DFT results

Q: What does RPBE give for Sn at the coincidence-site interface formed by Mo(110) and wurtzite-type AlN(000-1) with N termination (one solute atom per 0.84 nm², matched at 6:5 surface cells, rotated by 19.5°, AlN strained by 1.4% and -0.6%) (remark: not checked against measurements; an idealized interface, with no sites tried inside the AlN)?
A: The ΔE_seg for the most stable segregation site, bulk Mo substitutional reference (negative = attractive) is -0.27 eV.

Q: What does r2SCAN give for Sc solute at the Σ5(210)[001] STGB in bcc Mo (one solute atom per 0.89 nm²) (remark: this method missed its lab check)?
A: The ΔE_seg for the most stable segregation site, bulk Mo substitutional reference (negative = attractive) is -0.61 eV.

Task: estimate the r2SCAN result for Zr segregant at the coincidence interface between Mo(110) and β-Si3N4(0001) (one solute atom per 1.05 nm², matched at 15:2 surface cells, rotated by 19.5°, Si3N4 strained by 3.6% and 1.5%) (remark: not checked against measurements; an idealized interface, with no sites tried inside the Si3N4).
Answer: ΔE_seg for the most stable segregation site, bulk Mo substitutional reference (negative = attractive) -1.65 eV

Q: What does r2SCAN give for Ru at the coincidence boundary between Mo (110) and 3C-SiC (111) terminated by Si (substituting on the most open Mo site, one solute atom per 0.84 nm², matched at 6:5 surface cells, rotated by 19.5°, SiC strained by 2.3% and 0.2%) (remark: not checked against measurements; an idealized interface, with no sites tried inside the SiC)?
A: The dopant or impurity segregation energy, bulk Mo substitutional site as zero (negative if trapped) is -0.69 eV.

Q: What does r2SCAN give for interfacial Sn in the Mo(110)/Ta-TaN(0001) coincidence interface (Ta-terminated TaN, WC structure type) (substituting on the most compressed Mo site, one solute atom per 1.05 nm², matched at 15:14 surface cells, rotated by 0.4°, TaN strained by 1.4% and -0.7%) (remark: not checked against measurements; an idealized interface, with no sites tried inside the TaN)?
A: The dopant or impurity segregation energy, bulk Mo substitutional site as zero (negative if trapped) is 0.08 eV.

Q: What does r2SCAN give for Ru at the Mo(110)/bcc Ta(110) coincidence interface (substituting on the most compressed Mo site, one solute atom per 0.63 nm², matched at 9:8 surface cells, rotated by 19.5°, Ta strained by 1.1% and 1.1%) (remark: not checked against measurements; an idealized interface, with no sites tried inside the Ta; an atom of the conductor has entered the other material)?
A: The dopant or impurity segregation energy, bulk Mo substitutional site as zero (negative if trapped) is -0.02 eV.

Task: estimate the RPBE result for Hf at the coincidence interface of Mo(110) with N-terminated TiN(111) (one solute atom per 0.98 nm², matched at 14:13 surface cells, rotated by 0.8°, TiN strained by 0.2% and -2.7%) (remark: not checked against measurements; an idealized interface, with no sites tried inside the TiN).
Answer: ΔE_seg for the most stable segregation site, bulk Mo substitutional reference (negative = attractive) -1.29 eV

Q: What does r2SCAN+rVV10 give for silicon at the coincidence interface joining Mo(110) to a graphene bilayer (substituting on the most open Mo site, one solute atom per 1.12 nm², matched at 16:22 surface cells, rotated by 6.2°, graphene strained by -0.1% and -2.6%) (remark: not checked against measurements; an idealized interface, with no sites tried inside the graphene)?
A: The dopant or impurity segregation energy, bulk Mo substitutional site as zero (negative if trapped) is -1.11 eV.